Calculated properties

At the r2SCAN level, RhGaSb (F-43m, cubic) shows a unit-cell parameter a of 6.125 Å.
At the PBEsol level, Ag4Zn3 (I4/mmm) shows a unit-cell parameter a of 3.045 Å, a cell length c of 23.25 Å, a density of 9.668 g/cm³, a mean nearest-neighbour (NN) spacing of 2.662 Å and a shortest interatomic distance d_min of 2.625 Å.
At the r2SCAN level, a substitutional Bi impurity at the S site (Bi_S) (site 2 of 2) in a sheet of Sn3S5Se (1 out of 20) shows a unit-cell parameter a of 6.429 Å, a thickness t measured between outermost atomic centres of 3.527 Å, an average bond length at the dopant site (3 nearest neighbors) of 2.986 Å and a relative change in area per atom of 0.766 %.
According to r2SCAN, Lu substituting for Pb in PbSe2 (I4/mcm) (6.25% Lu) has a unit-cell parameter a of 6.473 Å, a cell length c of 7.749 Å, an average bond length at the dopant site (8 nearest neighbors) of 2.969 Å and a ΔV/V (per-atom volumes) of -0.821 %.